DFT results

formula & space group & functional & remark & result \\
\hline
CsK$_{5}$B$_{12}$O$_{20}$Br$_{2}$ & #6 & DFT (r2SCAN) & - & self-trapping energy of the hole polaron 0.41 eV; self-trapped hole level depth 1.31 eV \\
SD-Li$_{2}$PO$_{2}$N & - & DFT (r2SCAN) & - & self-trapping energy of the hole polaron 0.87 eV; self-trapped hole level depth 2.03 eV \\
AlSi$_{2}$B$_{4}$O$_{5}$N$_{4}$(OH) & #1 & r2SCAN+rVV10 & no self-trapped carrier was found & self-trapping energy of the hole polaron 0.00 eV \\
K2(SH)(SeH) & Pm & r2SCAN+rVV10 & - & self-trapping energy of the hole polaron 0.51 eV; self-trapped hole level depth 2.05 eV \\
TlSbO$_{3}$ & #182 & r2SCAN+rVV10 & no self-trapped carrier was found & self-trapping energy of the hole polaron 0.00 eV \\
LaSmO2I2 & P4mm & r2SCAN+rVV10 & - & self-trapping energy of the hole polaron 0.22 eV; self-trapped hole level depth 1.22 eV \\
Rb$_{2}$CaCdF$_{6}$ & #124 & DFT (r2SCAN) & - & self-trapping energy of the hole polaron 0.83 eV; self-trapped hole level depth 2.38 eV; hole hopping activation energy E$_{a}$ 0.18 eV \\
Al2Si2O7 & C2/c & DFT (r2SCAN) & - & self-trapping energy of the hole polaron 0.94 eV; self-trapped hole level depth 2.44 eV; O-centered hole polaron level depth 2.44 eV \\
AgTiO$_{2}$F & #46 & DFT (r2SCAN) & - & self-trapping energy of the hole polaron 0.60 eV; self-trapped hole level depth 1.55 eV \\
Fr2Si4O9 & P63/m & DFT (r2SCAN) & - & self-trapping energy of the hole polaron 0.58 eV; self-trapped hole level depth 1.93 eV \\
X1 phase yttrium orthosilicate & - & DFT (r2SCAN) & - & self-trapping energy of the hole polaron 0.96 eV; self-trapped hole level depth 2.61 eV \\
Cs$_{2}$AgYCl$_{6}$ & #225 & r2SCAN+rVV10 & - & self-trapping energy of the hole polaron 0.61 eV; self-trapped hole level depth 1.41 eV \\
scheelite YLF & - & r2SCAN+rVV10 & - & self-trapping energy of the hole polaron 1.76 eV; self-trapped hole level depth 4.20 eV; hole hopping activation energy E$_{a}$ 0.00 eV \\
Na7Mg8CdOF23 & Pm & r2SCAN+rVV10 & - & self-trapping energy of the hole polaron 1.65 eV; self-trapped hole level depth 3.29 eV \\
CaHgO$_{2}$ & #166 & DFT (r2SCAN) & - & self-trapping energy of the hole polaron 0.09 eV; self-trapped hole level depth 0.82 eV \\
RbKHfO2(O2) & P21/c & DFT (r2SCAN) & - & self-trapping energy of the hole polaron 1.47 eV; self-trapped hole level depth 3.03 eV; O-centered hole polaron level depth 3.03 eV \\